{"compound": "clean TiN(100)", "system": "reaction HfCl4 → HfCl3* + Cl* (dissociative adsorption), A = 1.16 nm² per surface cell", "method": "r²SCAN+rVV10", "remark": "not checked against measurements; its electronic state is in doubt", "E_rxn (product vs. separated reactants) [eV]": -2.15}
{"compound": "gas-phase reaction GaMe2(NEt2) → GaMe2 + NEt2", "method": "a collision-limit estimate on ωB97M-V//PBE0-D3(BJ)", "remark": "not checked against measurements", "upper bound on log10(k∞/s⁻¹) at 200 °C": -16.4, "upper bound on log10(k∞/s⁻¹) at 300 °C": -10.1, "upper bound on log10(k∞/s⁻¹) at 400 °C": -5.7}
{"compound": "Sb-doped wurtzite AlN with Sb on 4.17% of cation sites", "system": "fully relaxed Al46Sb2N48 supercell, one special quasi-random structure", "method": "LDA", "remark": "the same calculation in r2SCAN+rVV10 missed its lab check", "high-frequency dielectric constant perpendicular to the c axis": 4.86, "ε∞ parallel to c": 5.10}
{"compound": "SiBrI3* → SiI3* + Br* on the Si-terminated tetragonal WSi2(112) surface", "method": "rev-vdW-DF2", "remark": "this method missed its lab check; an adsorbate has partly split; the barrier may be far too high, as the path may not begin at the reactant's lowest pose; the saddle is mainly another motion than the bond's breaking; further bonds break past the saddle", "barrier height from the adsorbed reactant to the transition state [eV]": 0.92}